[HSE06 hybrid DFT] RbAlO2 (I-42d), (110) facet, 15.8 Å film: calculated energy band gap = 4.39 eV
[PBE0@PBE] rocksalt AgCl, (001) facet, 16.3 Å film: calculated energy band gap = 3.24 eV [measured: bulk AgCl (rock-salt, Fm-3m): band gap 3.2 eV (300 K, indirect)]